DFT results

low-density a-SiO2, one HCl molecule, guest in the most stable position of one cell, its centre 3.27 Å from the nearest atom of the empty glass, nearest guest–host pair H–O at 2.00 Å by r²SCAN+rVV10 (remark: not checked against measurements; the glass is a bond-switching model) → solution energy (relative to the free gas, negative if bound) -0.40 eV, zero-point energy correction to the solution energy 0.04 eV